DFT results

the reaction N2O* → N2* + O* on Ir(111) precovered with 9.7 O per nm² (1.03 nm² cell) was studied in RPBE//rev-vdW-DF2 (remark: not checked against measurements; the search may have missed a lower arrangement of the layer), where its energy of reaction with all species adsorbed separately equals -0.69 eV. the Langmuir–Hinshelwood step cyclo[CCH(O)CH2CH2CHCHCH2CH2](a) + O(a) → cyclo[CCH(O)CH2CH2CCHCH2CH2](a) + OH(a) over Rh(100) was studied in rev-vdW-DF2 (remark: not checked against measurements), where its energy of reaction with all species adsorbed separately equals -0.34 eV.